DFT results

Ba₂CuIrOS₅ (Cm) by PBEsol (remark: doubtful: the cell and its end members may not have kept one structure) => energy of mixing from Ba2IrCuO6 and Ba2IrCuS6 in the I4/m structure 53.23 meV/atom
CaCo₂PSi (I4mm) by LDA => density of states within about 0.2 eV of the Fermi level 0.648 states/eV per atom
In4Sn (P4/nbm), (100) surface, 12.9 Å film by PBEsol (remark: doubtful) => density of states within about 0.2 eV of the Fermi level 0.581 states/eV per atom
AuPd₆Sn₁₂ (R3̄), neutral Pd vacancy (V_Pd), 38-atom supercell by PBEsol => density of states within about 0.4 eV of the Fermi level 0.471 states/eV per atom